Simulation summary

- cubic BAs (space group No. 216), Pd_B center: r²SCAN with HSE06 band edges (remark: unreliable, as a larger cell changes the relaxation energy greatly) E_rel (e⁻ capture at q = +1) 0.14 eV, mean energy of the phonons coupled to electron capture by a center of charge +1 46 meV
- aqueous-phase rupture of the Si-H bond of the Si model Si(SiH3)F2-H by OH⁻ accompanied by N(CH3)4⁺, reactants plus 3 explicit H2O, preformed etchant complex conc. 1 M, associative mechanism: r²SCAN-D4/SMD//B3LYP-D4 (remark: this method missed its lab check; in ωB97M-V/SMD it lies below a neighboring minimum, so is no barrier from that side) free energy at 25 °C of the third activated complex (2 hydrogen transfers) with the separated reactants taken as zero -19.6 kJ mol⁻¹